Simulation summary

1. Au (Fm-3m), H at a vacancy trap site, H coordinated by 3 Au: r2SCAN meta-GGA shortest H-Au interatomic distance 1.84 Å, d(H–V_Au) with the vacancy at the nearest ideal Au site 1.70 Å